r2SCAN predicts that Co4Ga3Sn intermetallic (P4/mmm, no. 123) (+1.5% uniaxial strain along [100], other dimensions held) has an electronic DOS in a window of about ±0.2 eV centered on the Fermi energy of 0.597 states/eV per atom, an E(ε) − E(0) of 2.200 meV atom⁻¹ and an applied uniaxial stress (σ > 0 for tension) of 3.964 GPa.

PBEsol gives Cu2HgSnS2Se2 (C2, no. 5) an average volume per atom of 22 Å^3/atom.

r2SCAN gives Ba2Ag4InSn3 intermetallic (P-4m2, no. 115) a lattice parameter a of 4.819 Å, a lattice constant c of 11.53 Å, a D_calc of 7.301 g/cm³ and an average distance from each atom to its closest neighbor of 2.978 Å.

PBEsol predicts that Sr3AsClBr2 (P4/mmm) has a Voigt–Reuss–Hill shear modulus of 20.80 GPa, a VRH-averaged elastic modulus E of 51.64 GPa, a c11 of 83.39 GPa, a c12 of 9.63 GPa and a c13 of 8.40 GPa.

r2SCAN predicts that Co2Ag2Cu3 (R3m) (at 3 GPa) has an electronic DOS in a window of about ±0.2 eV centered on the Fermi energy of 0.439 states/eV per atom, a DOS spin polarization near EF of -38.27 % and a largest local magnetic moment (spin contribution) of 1.973 μ_B.

PBEsol predicts that RhNiAgIn3 intermetallic (Amm2, no. 38) (+2% biaxial strain in the (001) plane) (remark: doubtful) has an E(ε) − E(0) of 7.480 meV atom⁻¹.

PBEsol predicts that Zr7Ni6 (R-3m) has an electronic DOS in a window of about ±0.4 eV centered on the Fermi energy of 1.012 states/eV per atom.

rigid-ion Morse (force field) gives ZnO (P3m1) (+2.4% uniaxial strain along [11-20]) an E(ε) − E(0) of 2.017 meV atom⁻¹ and an applied uniaxial stress (σ > 0 for tension) of 2.259 GPa.

HSE06 predicts that Pb2Sn2S3Te (Cm, no. 8) has a computed energy band gap of 0.3 eV.

PET-OMat-S (machine-learned potential) gives LiCuAg3Zn4 (Imm2) (+1.5% biaxial strain in the (010) plane) an average volume per atom of 16 Å^3/atom.

optPBE-vdW predicts that Ti4Ir3 (R-3) (remark: doubtful: it includes the strain energy of another functional's geometry) has a ΔHf of -0.8 eV/atom.

HSE06 gives calcium tin telluride (Ca2SnTe3) (P-3m1, no. 164) a computed smallest valence-to-conduction band gap at the same k-point of 1.772 eV, a hole effective mass (harmonic mean over directions) of 0.374 m_e, a Voigt–Reuss–Hill shear modulus of 25.07 GPa, a VRH-averaged elastic modulus E of 62.36 GPa, a c11 of 71.04 GPa and a c12 of 20.39 GPa.

HSE12s predicts that Sc4ZrCd5 intermetallic (P4/mmm, no. 123) (on the lattice of Sc4ZrZn5) has a computed energy band gap of 0.0 eV.

rev-vdW-DF2 predicts that GaBr2I (C2/m) (remark: doubtful) has a hole effective mass (harmonic mean over directions) of 7.461 m_e.

PBEsol gives LiCuZnHfS4 (P222) (+1% uniaxial strain along [010]) an average volume per atom of 20 Å^3/atom.

MGGAC gives Ta3Au intermetallic (Cmmm, no. 65) (at 8 GPa) an electronic DOS in a window of about ±0.2 eV centered on the Fermi energy of 0.734 states/eV per atom and an average band velocity magnitude at EF of 4.268 10⁵ m/s.

WC gives ZrIr6Al intermetallic (P4/mmm, no. 123) (+1% uniaxial strain along [001]) a computed energy band gap of 0.0 eV.

PBEsol+DMFT predicts that sodium iron phosphide (NaFeP) (P4/nmm, no. 129) (at 1.5 GPa) has a largest paramagnetic-state d-shell local moment at long times of 0.207 μ_B, a largest unscreened (instantaneous) d-shell local moment of 1.712 μ_B and a QP mass enhancement of 1.384.

rVV10 gives GeSnS2Se2 (Cm, no. 8) (on the lattice of TiSnS2Se2) a computed energy band gap of 0.0 eV.

RPA@PBEsol gives Pt5FeZn4 intermetallic (P4/mmm, no. 123) (remark: doubtful: it includes the strain energy of another functional's geometry) a ΔHf of -0.6 eV/atom.

PBEsol gives hafnium copper fluoride (HfCuF6) (R-3, no. 148) a ΔHf of -2.8 eV/atom.

HSE06 gives Ni2Cu3 intermetallic (Immm, no. 71) (+1% biaxial strain in the (100) plane) a computed energy band gap of 0.0 eV.

HSE06 predicts that RhC6N6H3 (P-31m, no. 162) (on the lattice of CoC6N6H3) (remark: doubtful) has a hole effective mass (harmonic mean over directions) of 3.367 m_e.

SOGGA predicts that Au2Cu3 intermetallic (R-3m, no. 166) has a ΔHf of 0.0 eV/atom.

HSE06 predicts that W2MoSiC4 (P3m1, no. 156) (P3m1 order with 10% unlike pairs) has an electronic DOS in a window of about ±0.4 eV centered on the Fermi energy of 0.390 states/eV per atom.

HSE06 predicts that Ni3Ag6In2 intermetallic (C2/m, no. 12) has an electronic DOS in a window of about ±0.4 eV centered on the Fermi energy of 0.336 states/eV per atom.

PBEsol predicts that lithium ytterbium silver antimonide (LiYbAg2Sb2) (P-3m1, no. 164) (+1.5% biaxial strain in the (0001) plane) has an E(ε) − E(0) of 3.492 meV atom⁻¹ and a ⟨σ∥⟩ (tension positive) of 1.699 GPa.

OFR2 gives NbRu4Al3 (P4/mmm) a ΔHf of -0.7 eV/atom.

SevenNet-l3i5 (machine-learned potential) predicts that Nb3Co2Cu2 (I4/mmm) (at 3 GPa) has an average volume per atom of 14 Å^3/atom.

r2SCAN gives KTlO (C2/m) (+1.6% uniaxial strain along [100], other dimensions held) a hole effective mass (harmonic mean over directions) of 1.582 m_e, an E(ε) − E(0) of 0.378 meV atom⁻¹ and an applied uniaxial stress (σ > 0 for tension) of 0.533 GPa.

r2SCAN+D3(BJ)+SOC gives sodium neptunium oxide (Na5NpO6) (C2/m, no. 12) (+2.25% biaxial strain in the (100) plane, other dimensions held) an E(ε) − E(0) of 5.785 meV atom⁻¹ and a ⟨σ∥⟩ (tension positive) of 3.120 GPa.

PET-MAD-S 1.6 (machine-learned potential) gives In4NPSb2 (P3m1, no. 156) a lowest optical-branch frequency at the BZ center (negative for an imaginary mode) of 26.59 cm-1.